Simulation summary

1. AgHg2GaSe4 (I-42m), Tl substituting for Hg, 1 in 8: LDA calculated highest occupied to lowest unoccupied eigenvalue gap 0.000 eV
2. Ni3IrSc2 (R-3m), point defect V_Ir⁰, 24-atom simulation cell: HSE06 density of states N(E) averaged over approximately EF ± 0.4 eV 0.591 states/eV per atom
3. Mo2Ta2C3 (C2/m): mBEEF (remark: doubtful: it includes the strain energy of another functional's geometry) formation energy from the elements -0.33 eV/atom
4. Sn2GeSiO8 (Imm2), (010) face, film thickness 9.7 Å: MS-PBEl calculated band gap Eg 1.49 eV
5. Zn2Be2STe3 (P-4m2), point defect In_Be, sublattice concentration 1/8: HSE06 (remark: doubtful) total spin magnetic moment of the cell 0.000 Bohr magnetons, largest local spin magnetic moment μ_spin 0.000 Bohr magnetons
6. Sn2Ge3 (C2/m), point defect Si_Ge (site 2 of 3), sublattice concentration 1/18: HSE06 (remark: doubtful: it includes the strain energy of another functional's geometry) substitution energy E_sub 0.21 eV
7. AuIr2Ti2 (P4/mbm), point defect Ir_i⁰, vs. pure elements, 30 atoms/cell: r2SCAN+D3(BJ)+SOC (remark: doubtful: it includes the strain energy of another functional's geometry) ΔEf 2.35 eV
8. Rh4TiZr3 (P4/mmm), point defect Hf_Zr (12-fold site), sublattice concentration 1/12: PBEsol substitution energy E_sub -0.16 eV
9. ThCsS2F (P2_1/m): SCAN (remark: doubtful) me* 1.27 mₑ
10. YScSe2 (R3m), (11-20) surface, 9.6 Å film: LDA density of states N(E) averaged over approximately EF ± 0.2 eV 0.655 states/eV per atom
11. AlPt4Mg2Si3 (P-4m2), point defect V_Pt⁰ (site 1 of 3), 40-atom simulation cell: MN15-L density of states N(E) averaged over approximately EF ± 0.4 eV 0.399 states/eV per atom
12. Al2NP (P3m1), point defect V_N⁰ (site 2 of 2), 32-atom simulation cell: PBE0-1/3 (remark: doubtful) total spin magnetic moment of the cell 0.500 Bohr magnetons, largest local spin magnetic moment μ_spin 0.047 Bohr magnetons
13. Ag6AuPd (P-6m2), point defect Zn_Au, sublattice concentration 1/6: PBEsol substitution energy E_sub -0.06 eV
14. Ag4Al3 (Cm), (010) surface, 5.9 Å film: vdW-DF-cx (remark: doubtful: it includes the strain energy of another functional's geometry) surface formation energy 1.31 J m⁻²
15. rhombohedral chromium(III) chloride, 2D sheet, 1-layer: r2SCAN+rVV10 (remark: doubtful) me* 3.21 mₑ
16. Ag2GeSiS4 (Pmn21): PBEsol me* 0.55 mₑ
17. Sn2Zn3CuPt (P6_3/mmc), point defect Mg_Sn, sublattice concentration 1/12: PBEsol density of states N(E) averaged over approximately EF ± 0.4 eV 0.259 states/eV per atom
18. ZnMg2Sb2 (P3m1), point defect V_Zn⁰, 45-atom simulation cell: HSE06 calculated largest energy gap near the Fermi level 0.294 eV, calculated highest occupied to lowest unoccupied eigenvalue gap 0.000 eV
19. Ba2SiTe4 (Ama2): PET-OMat-S (machine-learned potential) shear modulus (VRH average) 8.78 GPa, modulus of elasticity (Hill average) 22.87 GPa, highest Γ-point phonon frequency of the simulation cell 338.3 cm-1, polycrystalline Poisson's ratio ν (Hill average) 0.303, longitudinal wave velocity of the polycrystalline aggregate 2.546 km/s, polycrystalline transverse sound velocity 1.354 km/s
20. Ga5In3P2As6 (P1), point defect Cu_i⁰, vs. pure elements, 32 atoms/cell: mBEEF (remark: doubtful: it includes the strain energy of another functional's geometry) ΔEf 1.82 eV
21. Zn4BeS3Te2 (R3m), (11-20) face, film thickness 3.9 Å: r2SCAN VBM depth below vacuum 6.07 eV
22. Ir7Nb (Fm-3m), point defect C_i⁰, supercell of 32 atoms, under iridium-rich conditions: LDA (remark: doubtful: it includes the strain energy of another functional's geometry) ΔEf 1.52 eV
23. Zn2Co2Ir2TiZr (P-4m2), point defect Ta_Zr, sublattice concentration 1/4: r2SCAN+SOC density of states N(E) averaged over approximately EF ± 0.4 eV 0.452 states/eV per atom
24. Mn3V9Si4 (Pm-3m): PBEsol (remark: doubtful) magnetic moment per atom 0.03 μB/atom